Calculated properties

first intermediate in the aqueous cleavage of the Si-H bond of SiH(CH3)2-H (a cluster model of hydrogen-rich SiC or SiCO) by F⁻, 3 further explicit waters, etchant at 1 mol/L, associative path; at this point: adduct / B3LYP-D4/C-PCM (remark: a structure keeps a stray imaginary mode) / Si–H distance to the leaving group 1.558 angstrom / d(Si–F) of the new bond 2.183 angstrom / bond angle between the newly attached and departing groups 171 deg
β-silicon nitride (P6_3/m), substitutional Bi impurity at the Si site, charge -1, Bi relaxed off the site, like an interstitial beside a vacancy, no free-carrier scattering, 1e20 defects/cm³ / r²SCAN + T-matrix and Boltzmann transport (remark: this method missed its lab check on dopants that give free carriers; the defect's scattering is probably a little low; this method makes the pure crystal's conductivity far too high) / average phonon-defect scattering rate at 2 THz 35 ns⁻¹ / average phonon-defect scattering rate at 3 THz 110 ns⁻¹ / average phonon-defect scattering rate at 4 THz 200 ns⁻¹ / average phonon-defect scattering rate at 6 THz 140 ns⁻¹ / average phonon-defect scattering rate at 8 THz 200 ns⁻¹ / average phonon-defect scattering rate at 12 THz 170 ns⁻¹
amorphous SiO2 with 4.1 OH/nm², band of the symmetric Si-C stretch of CH3 bonded to Si (one mode per cell) at the reacting site before the step O-H* + O-SiMe2(NMe2)* → (O)2SiMe2* + HNMe2 (earlier: SiMe2(NMe2)2 binds at O-H and loses NMe2 as HNMe2), 1.5 nm² cell / PBEsol (remark: one small patch, and a learned potential made the glass) / average bond length for the stretching mode 1.857 angstrom
platinum (Fm-3m), P solute substituting for Pt at the 60° dislocation with Burgers vector 1/2⟨110⟩, Burgers vector 1/2⟨110⟩, line along ⟨110⟩, glide plane (111), one defect per 8.3 Å of line / RPBE on PBEsol geometries (remark: the same calculation in r2SCAN missed its lab check in other metals) / defect–dislocation binding energy, positive for attraction 1.51 eV
HZO (Cmmm), substitutional Re impurity at the Zr site / G₀W₀@r²SCAN + r²SCAN relaxation energies (remark: spin-orbit coupling matters here, and is left out; less sure for a partly filled d or f shell; a charge may not be stable; the carriers may be the host's own; the host's gap may be too narrow; not converged with the cell's size; not checked against measurements) / (−2/−3) defect level above the top of the valence band 5.49 eV
gaseous B(tBu)Cl2, name: (tert-butyl)dichloroborane / G0W0@ωB97X-D3(BJ)//ωB97X-D3(BJ) / electron binding energy of occupied level 1, numbered downward from the highest with degenerate levels taken together 10.9 eV / electron binding energy of occupied level 2, numbered downward from the highest with degenerate levels taken together 11.5 eV / electron binding energy of occupied level 3, numbered downward from the highest with degenerate levels taken together 12.0 eV / electron binding energy of occupied level 4, numbered downward from the highest with degenerate levels taken together 12.1 eV / electron binding energy of occupied level 5, numbered downward from the highest with degenerate levels taken together 13.0 eV / electron binding energy of occupied level 6, numbered downward from the highest with degenerate levels taken together 13.4 eV
SiC (P63mc), interstitial Li at the C core of the basal 90° Shockley partial, 4H polytype, Burgers vector 1/3⟨1-100⟩, line along ⟨11-20⟩, glide plane (0001), core structure: glide set, with the single-period reconstruction, one defect per 12.3 Å of line / dielectric-dependent r²SCAN hybrid on r²SCAN geometries (remark: the same calculation in r2SCAN missed its lab check in Si; the clean core has a lower form, which was corrected for) / Eb to the dislocation (q = +1, Eb > 0 attractive) 0.85 eV
Si–O bond cleavage in SiF3-OSi(OH)3 (a cluster model of SiO2) by F⁻ in aqueous solution, 2 further explicit waters, etchant at 1 mol/L, associative path / LC-ωPBE-D3(BJ)/SMD//B3LYP-D4 (remark: this method missed its lab check) / ΔG(separated reactants → product complex) at 25 °C -40.5 kJ mol⁻¹
amorphous Ga2O3, O atom (bonded to 3 Ga; 3.10 Å from the defect) at interstitial H (charge -1; as H on metal; nearest metals Ga at 1.5 Å, Ga at 2.4 Å, Ga at 3.1 Å, Ga at 3.2 Å and Ga at 3.3 Å) / LAK on r²SCAN geometries (remark: such values missed their lab check; a learned potential made the glass; usually not the lowest form at this charge) / ¹⁷O C_Q 5.09 MHz
amorphous SiO2 sandwiched between W(110) electrodes with 1.8 additional O atoms/nm², O atom (bonded to 2 Si at 1.62 to 1.65 Å with an angle of 141°; 1.9 Å from the defect's centre; 3.3 Å into the amorphous SiO2 from the electrode's outer plane) at an O vacancy (1.7 Å into the amorphous SiO2 from the electrode's outer plane) in a stack / r²SCAN ΔSCF (remark: atoms' shifts narrowly missed their lab check; one small model of the interface; the stack has a lower, rebuilt form; the shift's zero is unsure by a few tenths of an eV) / ΔBE(O 1s) vs. the defect-free a-SiO2 average at 3–5.5 Å from the metal -0.68 eV
amorphous In-Zn oxide (In:Zn = 1:2), O atom (bonded to 1 In and 3 Zn; to 4 Zn without the defect; 2.26 Å from the defect) at an O vacancy (charge +2; the missing O was bonded to 2 In and 1 Zn; nearest metals In at 2.1 Å, Zn at 2.2 Å, In at 2.3 Å, Zn at 2.6 Å and Zn at 3.2 Å) / HSE06 on r²SCAN geometries (remark: such values missed their lab check; a learned potential made the glass) / ¹⁷O C_Q -2.36 MHz
dissociation of adsorbed Si3H8 into SiH3SiHSiH3* and H* on Si-terminated Mo3Si(110) bearing 3.7 PF3 per nm², 1.35 nm² cell / harmonic transition-state theory on RPBE//rev-vdW-DF2 (remark: the layer rearranges into a higher form than its reference, and a lower one may exist; the barrier may be too high, as the path starts above the reactants' lowest state; the reactant is unbound in this method, so this means little) / base-10 logarithm of the forward reaction rate constant in s⁻¹ at 200 °C 4.0 / base-10 logarithm of the forward reaction rate constant in s⁻¹ at 300 °C 5.6 / base-10 logarithm of the forward reaction rate constant in s⁻¹ at 400 °C 6.8
amorphous InGaZnO4 with 6.9 OH per nm², band of the bend of OH bonded to Ga (the lower in wavenumber of 2 such; one mode per cell) at the reacting site before the step O-H* + WF6 → O-WF5* + HF, 1.2 nm² cell / PBEsol (remark: not checked against measurements; one small patch, and a learned potential made the glass) / infrared intensity per cell for polarization perpendicular to the surface 23 km/mol
amorphous mixed oxide of indium, gallium and zinc in the atomic proportions 1:2:1, O atom (bonded to 1 In, 2 Ga and 1 Zn; 3.88 Å from the defect) at an O vacancy with one H 2.4 Å away (charge -1; as H on metal; the missing O was bonded to 3 Ga; the metals nearest to the vacant site are Ga at 1.4 Å, Zn at 2.0 Å, Ga at 2.3 Å, Zn at 3.0 Å and Ga at 3.2 Å) / r2SCAN (remark: such values missed their lab check; a learned potential made the glass; metals trap two of the electrons, and in HSE06 such forms are almost never as stable as charge +1) / ¹⁷O C_Q 1.97 MHz / quadrupolar asymmetry 0.62
aqueous conversion of [Nb(C6H4O2)(C6H5O2)(OH)2(H2O)] (octahedral, singlet, ligand bound by 3 phenolic O, protonated at phenolic O) to [NbO(C6H5O2)2(OH)(H2O)] (octahedral, singlet, ligand bound by 2 phenolic O and 1 phenolic OH, protonated at coordinated phenolic O and phenolic O), balanced by liquid water; ligand, in any protonation state: catecholate / ωB97M-V/SMD//B3LYP-D4 with 12 explicit outer waters and a learned potential's vibrations (remark: not checked against measurements; unsure by about 10 kJ/mol) / ΔG° at 25 °C 16.0 kJ mol⁻¹
silicon, complex of a substitutional Zn impurity and interstitial O, net spin 0 μB at charge 0 and 1 μB at charge -1, in a metastable form at charge 0 / DD-r²SCAN (remark: from an extrapolated curve; such barriers missed their lab check, and real ones can be far lower) / electron capture barrier Eb (classical, CCD, initial charge state q = 0) 0.04 eV
amorphous oxide of In and Ga in the atomic ratio 2:1, Ga atom (bonded to 4 O; 2.54 Å from the defect) at interstitial H (charge -1; as H on metal; nearest metals In at 1.8 Å, In at 2.3 Å, Ga at 2.5 Å, In at 3.2 Å and Ga at 3.5 Å) / HSE06 on r²SCAN geometries (remark: such values missed their lab check; a learned potential made the glass; usually not the lowest form at this charge) / C_Q(⁷¹Ga) 19.4 MHz
aluminum-doped Hf0.75Zr0.25O2 in the polar Pca2_1 phase, Al on 6.25% of cation sites with compensating V_O on 1.56% of O sites, stress-free, one quasi-random Hf23Zr7Al2O63 cell / r²SCAN+rVV10 (remark: not checked against measurements) / bulk modulus (Voigt–Reuss–Hill average) 202 GPa / VRH shear modulus 93 GPa
Si-O hydrolysis of SiF3-OAl(OH)2(H2O) (Al silicate cluster) aided by H3PO4(aq), 3 further explicit waters, etchant at 1 mol/L, associative path / r²SCAN-D4/SMD//B3LYP-D4 (remark: this method missed its lab check; includes the metal's uptake of water; the metal may hold too few waters; forms with a further bridge, which can be much lower, were left out) / Gibbs free energy of the fourth transition state (Si-O bond cleavage) relative to the separated reactants at 25 °C 1.1 kJ mol⁻¹ / ΔG(separated reactants → product complex) at 25 °C -46.0 kJ mol⁻¹
near-interface H interstitial in the m-ZrO2(001)/a-SiO2 stack, 0.4 Å into the amorphous SiO2 from interface 1, bonded to 1 O at charge +1, bonded to 2 Zr at charge -1 / HISS (remark: one site in one model; a metastable level in HSE06; the H stays a proton, with its electrons on the stack's own atoms; the same calculation in HSE06 missed its lab check) / trap level Et(+1/0) above EV of monoclinic ZrO2 5.74 eV
wurtzite beryllium oxide, complex of a substitutional B impurity at the Be site and a substitutional Li impurity at the Be site, in its lowest form at each charge / DD-r²SCAN (remark: not checked against measurements) / minimum eigenvalue of the elastic dipole tensor P(q = +1), electron chemical potential at the VBM (positive for a defect that expands the host) 0.7 eV / elastic dipole P_mid (intermediate eigenvalue, positive for outward expansion of the crystal), charge +1, EF = VBM 4.4 eV / highest principal component of the elastic dipole tensor, P_max (charge state +1, Fermi level at the valence band maximum, positive for expansion of the host) 8.0 eV
SiH3 on the Si-terminated tetragonal WSi2(112) surface at an initial F coverage of 16.9 atoms/nm², 1.24 nm² cell / RPBE//rev-vdW-DF2 (remark: the same calculation in rev-vdW-DF2 missed its lab check on clean surfaces; the surface itself rearranges; the layer rearranges into a higher form than its reference, and a lower one may exist; the layer has a lower arrangement that the search missed; may include a further rebuilding of the surface) / formation energy referenced to gas-phase SiH4 and H2 1.09 eV
O-deficient site (V_O) with added H close to the a-SiO2/a-InGaZnO4 interface, 5.6 Å into the amorphous SiO2 from interface 2 / HSE06 (remark: one site in one model) / total spin moment in charge state +1 0.00 Bohr magnetons / nearest-neighbor distance of the H atom, to Si, charge state +1 1.564 angstrom / atomic charge of H in the intrinsic atomic orbital basis, charge state +1 -0.23 e
gaseous TeMePh, name: methyl(phenyl)tellurium / binary-encounter-Bethe (BEB) theory on Hartree-Fock orbitals with an ωB97M-V threshold (remark: this method missed its lab check) / peak value of the total electron ionisation cross-section Q_ion 20.7 Å²